Calculated properties

free-standing rutile (P42/mnm) TiO₂(110) slab with 6 cation layers, 2×1 cell, bare, doped with 1 N for O and 1 F for O per 38 Å² cell, dopants in the second cation layer by one-shot HSE06 on r2SCAN+rVV10 orbitals and geometries (remark: not checked against measurements) → N dopant solution energy vs. HF and NH₃ taken in and H₂O expelled 1.508 eV per N
free-standing (-111) slab of monoclinic (P21/c) ZrO₂ with 6 cation layers, bare, doped with 1 N for O and 1 F for O per 44 Å² cell, dopants in the second cation layer by one-shot HSE06 on r2SCAN+rVV10 orbitals and geometries (remark: not checked against measurements) → N dopant solution energy vs. HF and NH₃ taken in and H₂O expelled 1.441 eV per N
unsupported (001) nanosheet comprising 6 cationic layers of antipolar Pbca-Hf₀.₅Zr₀.₅O₂, indexed on a 10.0 × 5.2 × 5.1 Å cell, Hf and Zr in alternate planes, bare, doped with 2 N for O and 1 O vacancy per 53 Å² cell, dopants in the second cation layer by PBEsol on r2SCAN+rVV10 geometries (remark: not checked against measurements; includes a lasting rearrangement of the host; includes a move of the O vacancy to the surface) → nitrogen doping energy ΔE for film + NH₃ → doped film + H₂O 2.375 eV per N, change in the vacuum level difference across the slab relative to the undoped slab (surface closer to the dopants minus surface farther away) 0.53 eV